DFT results

formula & symmetry & system & method & remark & result \\
\hline
tetragonal Ti$_2$CN & I4$_1$/amd, tetragonal & bound B–vacancy pair, with the vacancy on the N site,, B next to 6 Ti, one C atom moved from its own site to a site of N, including the vacancy's formation, B taken from α-rhombohedral B, removed N referred to the pure element & DFT-r2SCAN & not checked against measurements & dissolution energy neglecting zero-point vibrations 2.92 eV \\
β-Ga$_2$O$_3$ & C2/m, monoclinic & (Li$_{Ga}$–Fe$_{Ga}$) defect complex, charge 0, spin 5/2, on the Ga site with 4 O at a mean 1.84 Å and the Ga site with 6 O at a mean 2.00 Å, about C1 symmetry, nucleus: O with 1 Li at 2.00 Å and 2 Ga at 2.01 to 2.02 Å, 4.3 Å from the atom with the most spin & DFT-HSE06 & - & ¹⁷O isotropic hyperfine coupling constant -9.70 MHz; axial component of the ¹⁷O hyperfine tensor, (A∥ − A$_{iso}$)/2 -27.0 MHz; eQV_zz/h at the ¹⁷O nucleus -14.8 MHz; EFG asymmetry parameter η 0.21; atomic spin population (Voronoi partitioning) 0.925 electrons; net s-electron spin within the atom's projector augmented-wave sphere 0.013 electrons \\
Nb4N3 & I4/mmm & interstitial Ag & PBEsol on r2SCAN geometries & not checked against measurements & Ag defect formation energy (reference: elemental bulk Ag) 5.63 eV \\
clean hexagonal La$_2$O$_3$(0001) & - & O atom (bonded to H and C, and to La of the surface; donating an H bond to O) of intact adsorbed acetylacetone (enol), coverage 0.83 per nm² & r2SCAN ΔSCF on r2SCAN+rVV10 geometries & its lab check passed, but had no case like this; the substrate's O line converged slowly; at best metastable, as a reacted form is lower; a little less sure, as it converged slowly & O 1s binding energy shift relative to the substrate peak 3.54 eV; relaxation contribution to the O 1s chemical shift with respect to the substrate peak 1.64 eV \\